Simulation summary

Calculations on a surface N atom (bonded to 3 H and Ga; donating an H bond to N, donating an H bond to O; 0.1 Å above the adsorbate-free surface's top heavy atom) beside reacted acetic acid (split into C2H3O2 (with no bond to the surface) and H (on N)) on GaN(101̄0) with one NH₂ on each surface Ga atom and one H on each surface N atom (adsorbed at a surface density of 1.01 × 10¹⁴ per cm²) with r2SCAN+rVV10 (remark: other products may be lower) yield a shortest N–H bond of 1.02 Å, a longest N–H bond of 1.06 Å, a d_N-Ga of 1.97 Å, a H-bond distance between its own H and the accepting N atom of 1.81 Å and a H-bond distance between its own H and the accepting O atom of 1.67 Å.